When Al₂Ga₂MgBa (space group P3̄m1, No. 164) is calculated with DFT-r2SCAN, the ω_p is 5.39 eV, the Fermi-surface rms average of v_F is 7.26 ×10⁵ m/s, the bulk resistivity × electron mean free path is 13.4 ×10⁻¹⁶ Ω m², the lowest Drude plasma frequency is 3.33 eV, the highest plasma frequency ω_p in any direction is 6.17 eV and the electrical resistivity times electron mean free path (ρ·λ) for transport along the best axis is 10.8 ×10⁻¹⁶ Ω m².

We ran DFT-r2SCAN on ZrV4B2 (space group Cmmm) and found that its ω_p is 3.92 eV, its Fermi-surface rms average of v_F is 3.66 ×10⁵ m/s, its bulk resistivity × electron mean free path is 12.6 ×10⁻¹⁶ Ω m², its lowest Drude plasma frequency is 3.41 eV, its highest plasma frequency ω_p in any direction is 4.26 eV and its electrical resistivity times electron mean free path (ρ·λ) for transport along the best axis is 10.6 ×10⁻¹⁶ Ω m².